First-principles data

HSE06 hybrid DFT predicts that CaBiO2(NO2) (Cm) has a calculated E_gap of 3.45 eV.
HSE06 hybrid DFT gives cubic BaAgTiRuO6 (F-43m) a calculated E_gap of 0.92 eV.
r2SCAN+U gives triclinic KTi2F6 (P-1) (remark: the magnetic order is undecided) a maximum atomic magnetic moment μ_max of 1.10 Bohr magnetons, a volume magnetization μ0M of 0.26 T and a magnitude of the spin polarization at the Fermi level of 100 %.
PBEsol+DMFT at 600 K, paramagnetic predicts that tetragonal Ba2Cu2ThO6 (I4/mmm) (double counting: following, kelvin: 600) has a maximum single-axis long-lived local moment of the paramagnetic phase from DMFT of 0.9 Bohr magnetons and a largest single-axis instantaneous local moment from dynamical mean-field theory of 0.95 Bohr magnetons.
G0W0@r2SCAN predicts that trigonal BeSO4 (P3121) has a calculated smallest vertical QP gap minus fundamental QP gap (G₀W₀ without e–h interaction) of 0.18 eV.
r2SCAN meta-GGA predicts that orthorhombic Fe4BP (Pmn21) has a maximum atomic magnetic moment μ_max of 2.55 Bohr magnetons, a volume magnetization μ0M of 1.56 T, a magnitude of the spin polarization at the Fermi level of 69 % and an energy change from FM to the most stable non-FM ordering of 5 meV per magnetic atom.
r2SCAN+U gives KTiF5 (Imma) a magnetization M of 0.00 μB/atom.
r2SCAN meta-GGA predicts that monoclinic CuMnF4 (P21/c) has a calculated E_gap of 0.41 eV.
r2SCAN+rVV10 gives rhombohedral CsK(ClO4)2 (R-3m) a cell volume per atom of 16.3 A^3/atom.
r2SCAN+rVV10 gives rhombohedral CaY2Te4 (R-3m) a mass density of 5.11 g/cm³, a formation energy ΔEcp relative to the most competing phases of 53 meV/atom and a cohesive energy per atom of 4.69 eV per atom.
r2SCAN+rVV10 gives CoTiTe2 (Cmce) a cell volume per atom of 22.6 A^3/atom.
r2SCAN meta-GGA gives LuPaRh2 (Pmn21) a cell volume per atom of 20.7 A^3/atom.
PBE+U gives Ni4O5 (C2/m) a formation enthalpy of -0.93 eV per atom.
r2SCAN+U gives triclinic MnAuF6 (P-1) a cell volume per atom of 13.7 A^3/atom.
an optimally tuned hybrid with spin-orbit coupling gives tetragonal CaAl2Te4 (I422) a calculated E_gap of 2.25 eV.
Slack's formula on r2SCAN's elastic constants predicts that LiSbO3 (C2/m) has a lattice thermal conductivity at 300 K from the Slack model of 4.2 W/(m·K).
HSE06 hybrid DFT gives RbYS2 (R-3m) a magnetization M of 0.00 μB/atom.
HSE06 hybrid DFT gives HoScO2Cl2 (Pmma) (remark: 4f levels left out) a calculated E_gap of 5.86 eV.
HSE06 hybrid DFT gives Ba2MgH6 (P-3m1) a calculated smallest direct gap of 3.97 eV.
r2SCAN meta-GGA predicts that Cd3ZnTe2Se2 (P21) has a formation enthalpy of -0.66 eV per atom.
DFT (PBE) gives rhombohedral TiTa2V3 (R-3m) a G-modulus of 38 GPa and a Young's modulus of elasticity of 107 GPa.
r2SCAN+rVV10 gives orthorhombic KPd4P2 (Cmmm) a cell volume per atom of 18.6 A^3/atom.
DFT (PBE) predicts that Ta9Rh2B8 (Immm) has a mass density of 13.94 g/cm³, a formation energy ΔEcp relative to the most competing phases of 66 meV/atom, a cohesive energy per atom of 7.81 eV per atom and a N(EF) of 0.57 per eV per atom.
r2SCAN+U predicts that orthorhombic ScVF6 (Imma) has a calculated E_gap of 1.57 eV.
r2SCAN meta-GGA predicts that tetragonal La4CdZnO6S2 (I-4m2) has a magnetization M of 0.00 μB/atom.
r2SCAN meta-GGA gives CsU2Se6 (Immm) (remark: the magnetic order is undecided) a magnetization M of 0.46 μB/atom.
r2SCAN meta-GGA predicts that Nb9Cu (R-3m) has a magnetization M of 0.00 μB/atom.
r2SCAN+U gives tetragonal Ba2CoO3 (P4/nmm) a formation enthalpy of -2.31 eV per atom.
r2SCAN+rVV10 predicts that orthorhombic PbICl (Pnma) has a cell volume per atom of 30.1 A^3/atom.
DFT (PBE) gives orthorhombic DyOsB2 (Pnma) a mass density of 12.43 g/cm³, a formation energy ΔEcp relative to the most competing phases of -3 meV/atom and a N(EF) of 0.43 per eV per atom.
DFT (PBE) predicts that TiO2 (I4132) has a formation enthalpy of -2.87 eV per atom. Experiment gives TiO2 (rutile, P42/mnm) a formation enthalpy of -942 kJ/mol (298 K).
HSEsol predicts that triclinic Y4OsBrCl3 (P-1) has a calculated smallest direct gap of 1.26 eV, a calculated band gap including spin-orbit coupling of 1.09 eV, a mass density of 5.17 g/cm³ and a formation energy ΔEcp relative to the most competing phases of 3 meV/atom.